Calculated properties

* PdTl2Cl6 (#225): PBEsol+DMFT largest long-lived d-shell local moment in the paramagnetic state 0.000 Bohr magnetons, largest unscreened (instantaneous) d-shell local moment 1.067 Bohr magnetons
* MgWSe4 (P2/c): r2SCAN meta-GGA volume 23.7 Å³ per atom
* (110) Ti4CN3 surface (#13), 7.6 Å thick: HSEsol (remark: doubtful: it includes the strain energy of another functional's geometry) E_surf 2.41 J/m²
* Pb5SnSSe5 (#1), substitutional bismuth on the lead site (site 4 of 5), site fraction 1/15: HSE06 hybrid DFT (remark: doubtful) energy of substitution 0.96 eV
* K5Li3O4 (P-43m): MACE-MPA-0 (machine-learned potential) volume 18.5 Å³ per atom
* (100) CaBiO2I surface (#107), 6.0 Å thick: r2SCAN+D3(BJ) E_surf 1.00 J/m²
* HfSiC2 (#186), substitutional boron on the silicon site (site 2 of 2), site fraction 1/12: SevenNet-l3i5 (machine-learned potential) energy of substitution 2.63 eV
* Mo7Ag (C2/m), neutral Mo vacancy (site 2 of 4), 32-atom cell, Ag-rich: r2SCAN meta-GGA ΔEf 2.49 eV
* Ru3AuAl4 (Pmmm), Ga substituting for Al (next to 6 Al and 8 Ru), 1 in 16: r2SCAN meta-GGA lattice parameter a 3.089 angstrom, b-axis length 4.199 angstrom, c-axis lattice parameter 8.477 angstrom, average nearest-neighbor distance at the 14-coordinate dopant site 2.781 angstrom, change in average atomic volume 0.083 %
* (0001) Ir3Al4 surface (#166), 6.7 Å thick: r2SCAN+rVV10+SOC work function Φ 4.53 eV
* Sc4ZrTi6Mn5P8 (#35): r2SCAN+rVV10 (remark: doubtful) net magnetization 0.42 μ_B/atom
* Zr3Pd4Sb2As2 (#121): HSE06 hybrid DFT mh* (harmonic average over directions) 0.339 m_e